P hopping along Si³⁺-O-Si⁴⁺ at a thick rough Si(001)/SiO2 interface, model E (across 7: Si-O-Si 129°) at +4.0% strain; HSE06 (CP2K, on a learned potential's structure); formation energy relative to the atom in crystalline Si: 2.35 eV; migration barrier: 1.72 eV
Si migration along O-Si⁴⁺-O at the Si(001)/SiO$_{2}$ interface (model A, around site 27, Si-O-Si angles 148° and 154°); PET-MAD (a learned potential); formation energy relative to the atom in crystalline Si: 4.14 eV; energy change in the hop: 0.0181 eV